Compound	Space group	Functional	Remark	Result
Bi$_2$VAlO$_6$	P4/mmm, No. 123	DFT-r2SCAN	-	reflectivity R(λ = 589 nm) 17.13 %; refractive index n (λ = 589 nm) 2.371; optical extinction coefficient at a wavelength of 589 nm 0.286; refractive index n (λ = 193 nm) 2.244; optical extinction coefficient at a wavelength of 193 nm 2.180
MnFe$_3$Ni$_8$	Fmmm, No. 69	DFT-HSE06	doubtful: it includes the strain energy of another functional's geometry	E$_f$ -0.16 eV/atom